## diamond-cubic germanium, Ga–vacancy pair, defect charge -1, lattice constants taken from experiment
r2SCAN results
remark: the ground state's spin is unsure
Bader charge of Ge (one atom 2.7 Å from the defect's centre): 0.00 e
Bader charge of Ge (mean over 2 atoms 2.8 Å from the defect's centre): 0.03 e
Bader charge of Ge (mean over 3 atoms 3.0 Å from the defect's centre): -0.11 e
Bader charge of Ge (mean over 2 atoms 4.0 Å from the defect's centre): 0.00 e
Bader charge of Ge (mean over 2 atoms 4.1 Å from the defect's centre): -0.01 e
Bader charge of Ge (one atom 4.2 Å from the defect's centre): -0.03 e